First-principles data

Calculations on an interstitial N atom in 4H-SiC (P6$_3$mc) (4H polytype, neutral, 1 unpaired electron, 1e20 defects/cm³, averaged over directions) with PBEsol (partly with r2SCAN force constants) + T-matrix and Boltzmann transport (remark: the same calculation in r2SCAN missed its lab check; leaves out scattering by the defect's spin or reorientation; from a small supercell, whose images affect the defect strongly) yield a 200 K lattice thermal conductivity of 336 W m⁻¹ K⁻¹, a 400 K lattice thermal conductivity of 142 W m⁻¹ K⁻¹ and a 600 K lattice thermal conductivity of 96.1 W m⁻¹ K⁻¹.
Calculations on a surface O atom (bonded to 3 Si; 3.7 Å below the adsorbate-free surface's top heavy atom) beside reacted CO2 (inserted into a surface Si-O bond) on dried amorphous SiO2, with strained, exposed Si and 1.4 free OH per nm² (coverage 0.69 per nm²) with r2SCAN on r2SCAN+rVV10 geometries (remark: one small patch, and a learned potential made the glass; the surface is metastable, as it has a lower form; other products may be lower) yield a Bader charge on O in the ground state of -1.66 e and a Bader charge of O with the core hole (hole charge included) of -0.98 e.
With harmonic transition-state theory on r2SCAN+rVV10//rev-vdW-DF2, we obtain for the reaction SiHI2* → SiI2* + H* on Cu(111) (remark: the same calculation in rev-vdW-DF2 missed its lab check on barriers; only an estimate, as no saddle converged; a reactant or product has no intact minimum) a log10 k$_b$ (s⁻¹ per site, unit coverages) at 300 °C of 13.1.
With rev-vdW-DF2, we obtain for the surface reaction CHNH_ads → HCN_ads + H_ads on TiN(100), N/Ti termination a TS N···H distance (bond cleavage) of 1.35 angstrom, an imaginary frequency of the transition state (magnitude, rigid slab) of 1149 1/cm, a q$_{Bader}$(ads) at the TS of -0.38 e and a ZPE difference between transition state and initial state of -0.17 eV.
Calculations on an N atom (in ClH4HfN2; bonded to 2 H and Hf; one of 2 alike) of the adsorbed product of the step N-HfCl2(NH2)* + NH3 → N-HfCl(NH2)2* + HCl (earlier: HfCl4 binds at N-H and loses Cl as HCl, then NH3 replaces the grafted group's Cl with NH2, releasing HCl) on β-Si3N4(0001) with 6.0 NH2 and 6.0 NH per nm² (coverage 0.67 per nm²) with HSE06 ΔSCF on r2SCAN+rVV10 geometries (remark: not checked against measurements; the product may have lower forms) yield a N 1s chemical shift referenced to the nitrogen atom bonded to 3 H in the free NH$_3$ molecule of -4.72 eV.
With r2SCAN+rVV10, we obtain for one Au atom on free-standing pristine monolayer 1H-WSe2, at 6% biaxial tension (where it lands) an atoms-in-molecules (AIM) charge on Au of -0.08 e, a local magnetic moment on the Au atom from Hirshfeld partitioning of 0.52 Bohr magnetons, a total spin magnetic moment of 1 Bohr magnetons and a nearest-neighbour Au–Se distance of 2.78 angstrom.
Calculations on a Zn atom (bonded to 3 O; to 4 O without the defect; 2.36 Å from the defect) at interstitial H (charge -1; as a hydroxyl; nearest metals Ga at 2.3 Å, Zn at 2.4 Å, Zn at 2.5 Å, Zn at 2.6 Å and Zn at 2.6 Å) in amorphous multicomponent oxide with In, Ga and Zn cations in a mole ratio of 1:3:6 with HSE06 on r2SCAN geometries (remark: such values missed their lab check; a learned potential made the glass; metals trap two of the electrons, and in HSE06 such forms are almost never as stable as charge +1; includes a lasting rearrangement of the glass) yield a nuclear quadrupole coupling constant C_Q of ⁶⁷Zn of 10.2 MHz.
With ωB97M-V//ωB97X-D3(BJ), we obtain for gaseous Si(iPr)4 (name: tetraisopropylsilane) a cation relaxation energy (E$_{relaxed}$ − E$_{neutral}$ geometry) of -0.89 eV.
With LAK on r2SCAN geometries, we obtain for an In atom (bonded to 5 O; 3.52 Å from the defect) at an O vacancy holding two H (charge 0; as two H on metals; the missing O was bonded to 1 In, 1 Ga and 1 Zn; nearest metals Zn at 1.5 Å, Ga at 2.0 Å, In at 2.2 Å, Ga at 2.8 Å and Zn at 3.7 Å) in amorphous multicomponent oxide with In, Ga and Zn cations in a mole ratio of 2:1:1 (remark: such values missed their lab check, which had only other elements; a learned potential made the glass) a QCC C_Q for In-115 of -108 MHz.
With scalar-relativistic ωB97M-V, we obtain for an isolated pair of neutral Sr and Au atoms (lowest electronic state found, relative to the separate atoms) (remark: not checked against measurements) an E$_{int}$ at R = 1.4 Å of 43.00 eV, an E$_{int}$ at R = 1.5 Å of 28.18 eV, an E$_{int}$ at R = 1.6 Å of 18.41 eV, an E$_{int}$ at R = 1.8 Å of 7.446 eV, an E$_{int}$ at R = 2 Å of 2.358 eV and an E$_{int}$ at R = 2.2 Å of -0.118 eV.
Calculations on the dissociation of adsorbed HCO into adsorbed CH and O on Co/Si-terminated CoSi(100) at a preadsorbed Si coverage of 13.7 nm⁻² (1.17 nm² of surface per periodic cell) with harmonic transition-state theory on r2SCAN+rVV10//rev-vdW-DF2 (remark: the same calculation in rev-vdW-DF2 missed its lab check on clean surfaces' barriers; the barrier may be far too high, as the path may not begin at the reactant's lowest pose; the slab's lower magnetic state isn't used) yield a log10 k$_b$ (s⁻¹ per site, unit coverages) at 300 °C of -10.7.
With r2SCAN-D4/SMD//B3LYP-D4, we obtain for the wet-etch step in which H3PO4 in water breaks the Nb-O bond of the Nb2O5 cluster model NbO(OH)2-ONbO(OH)2 (3 additional explicit water molecules, 1 M etchant, pathway in which the metal first binds the incoming group) (remark: this method missed its lab check; rough, as its top isn't a saddle; the metal has fewer neighbors than in many solids, so may react far more easily than its film; the metal may hold too few waters; ωB97M-V's barriers on metals are below measured ones; forms with a further bridge, which can be much lower, were left out) a Δ‡G at 25 °C (greatest increase from the reactants or any preceding local minimum) of 38.7 kJ/mol and a common logarithm of the transition-state theory (TST) rate per bond per second in 1 molar etchant at 25 °C of 6.0.